DFT results

AuSiAs in R3m, ε_[11-20] = -3%, uniaxial / optB88-vdW / strain energy per atom 6.496 meV/atom / applied uniaxial stress (σ > 0 for tension) -3.055 GPa
AlPbO3 in P-31m, ε_[11-20] = +1%, uniaxial / PET-OMat-S (machine-learned potential) / strain energy per atom 0.755 meV/atom / applied uniaxial stress (σ > 0 for tension) 1.565 GPa
fluorite-type AuIn2, ε_[111] = +0.8%, uniaxial / PET-OMAD-S (machine-learned potential) / strain energy per atom 0.199 meV/atom / applied uniaxial stress (σ > 0 for tension) 0.353 GPa
WPd3 in I4/mmm, +1% uniaxial strain along [110] / PET-OMAD-S (machine-learned potential) / strain energy per atom 1.268 meV/atom / applied uniaxial stress (σ > 0 for tension) 2.658 GPa